surface step CH₂CHCHCHO* + O* → CH₂CHCHCO* + OH* on the (111) face of rhodium | RPBE//rev-vdW-DF2 | transition-state energy relative to the separately adsorbed reactants 1.42 eV
V_O+NH near the interface of amorphous SiO₂ on amorphous InGaZnO₄, within non-crystalline InGaZnO₄, 3.3 Å from interface no. 1 | HSE06 hybrid DFT (remark: one site in one model; this method missed its lab check) | 14N isotropic hyperfine interaction at the main spin-bearing atom, charge state +1 30.9 MHz
gas-phase reaction e + Ta(O)H → TaH + O⁺ + 2e | CCSD(T)//ωB97X-D3(BJ) (remark: not checked against measurements; includes a large, rough spin-orbit shift; a ground state's spin is unsure) | thermodynamic threshold (T = 0 K) 21.50 eV
van der Waals bilayer of MoSSe in AbA BcB registry with the S sides of its two S-Mo-Se layers facing each other, stacking sequence read from the bottom up, capital letters denote anions | rev-vdW-DF2 (remark: not checked against measurements) | out-of-plane potential difference (top minus bottom, in vacuum) -75.5 mV | interlayer shear frequency ω_S in the rigid-layer model 20.4 cm⁻¹ | ω_LBM (rigid layers) 33.7 cm⁻¹ | VB splitting at K (top two bands) 78 meV | average electrostatic potential at the top-layer atoms relative to the bottom-layer atoms -74.0 mV